Computed values

- rock salt zinc monoxide (space group Fm3̄m): LDA ΔE relative to the WZ phase 113.0 meV per atom
- zinc monoselenide (ZnSe) (space group P6₃/mmc): PBE ΔE relative to the WZ phase 315.1 meV per atom
- sphalerite zinc telluride: Stillinger-Weber (force field) ΔE relative to the WZ phase 0.00 meV per atom
- rock salt carborundum (space group Fm3̄m): revPBE (remark: doubtful: it includes the strain energy of another functional's geometry) ΔE relative to the WZ phase 754.1 meV per atom
- cadmium(II) selenide (CdSe) (space group P6₃/mmc): revTPSS ΔE relative to the WZ phase 78.22 meV per atom
- NaCl-type cadmium(II) sulfide: LDA ΔE relative to the WZ phase 72.06 meV per atom
- zinc-blende CdTe (space group F-43m): Stillinger-Weber (force field) ΔE relative to the WZ phase -0.01 meV per atom
- zinc blende boron monophosphide: PBEsol ΔE relative to the WZ phase -9.58 meV per atom